Crystal; Case; Method; Remark; Core-level Hf 4f7/2 binding energy (from the vacuum level of the adsorbate-free surface, calibrated to one measured line) [eV]
hydroxylated monoclinic HfO₂(001) surface (7.6 bridging OH/nm²); "Hf atom (in C4H12HfN2; bonded to 2 N, and to 3 O of the surface) of the adsorbed product of the step O-H* + O-Hf(NMe2)3* → (O)2Hf(NMe2)2* + HNMe2 (earlier: Hf(NMe2)4 binds at O-H and loses NMe2 as HNMe2), surface coverage 0.95 nm⁻²"; HSE06 ΔSCF on r2SCAN+rVV10 geometries; "its lab check passed, but had no case like this; its calibration, in a metal, may not carry over; the product may have lower forms; less sure for a transition metal in a compound"; 20.88